Crystal; Case; Functional; Remark; Initial-state O 1s core-level binding energy shift relative to the O average in the defect-free film [eV]; ΔEB(O 1s, initial state) with respect to the same site in the defect-free cell [eV]
amorphous InGaZnO4 (cooled at 3 K/ps); "O atom (bonded to 1 In and 2 Ga; 3.11 Å from the defect) at an O vacancy holding one H (charge +1; as H on metal; the missing O was bonded to 3 In; nearest metals In at 1.9 Å, In at 2.2 Å, In at 2.3 Å, Ga at 2.9 Å and Ga at 3.5 Å)"; r²SCAN; "not checked against measurements; a learned potential made the glass; without the cell's charged background, about 0.2 eV higher per unit of positive charge; with the core hole its sign may differ"; 0.06; 0.27